Simulation summary

HSE06 (partly with r2SCAN force constants) + T-matrix and Boltzmann transport run on 3C-SiC (F-43m), germanium incorporated on the carbon sublattice (Ge_C), neutral, 1e20 defects/cm³ (remark: the same calculation in r2SCAN missed its lab check; may not be converged in the phonon mesh) finished: lattice contribution to the thermal conductivity at 200 K = 316 W/mK, lattice contribution to the thermal conductivity at 400 K = 178 W/mK, lattice contribution to the thermal conductivity at 600 K = 128 W/mK